First-principles data

* Ca₂NBr [R-3m, rhombohedral], (11-20) facet, t_film = 3.7 Å: DFT-r2SCAN surface energy 0.67 J/m²
* La₆RhSn₂ [P-62m, hexagonal], (10-10) facet, t_film = 22.0 Å: DFT-r2SCAN surface energy 0.80 J/m²
* ilmenite-type ZnSnO3 [R-3], (11-20) surface, 10.6 Å film: rigid-ion Morse (force field) surface energy 1.88 J/m²
* Zr₂O [Pnnm, orthorhombic], (110) facet, t_film = 11.4 Å: MACE-MPA-0 (machine-learned potential) (remark: doubtful) surface energy 1.82 J/m²
* ZrNi₂Al₅ [I4/mmm, tetragonal], (100) facet, t_film = 4.0 Å: DFT-PBEsol surface energy 1.97 J/m²
* UIr₃ [Pm-3m, cubic], (111) facet, t_film = 9.2 Å: PET-MAD-S 1.6 (machine-learned potential) surface energy 1.98 J/m²
* ordered Mg₀.₂₅Zn₀.₇₅O [P2₁/m, monoclinic], (010) facet, t_film = 6.0 Å: DFT-r2SCAN surface energy 1.83 J/m²
* Zr₃CoAl₃Sn₂ [P-62m, hexagonal], (10-10) facet, t_film = 12.1 Å: MACE-MPA-0 (machine-learned potential) surface energy 1.20 J/m²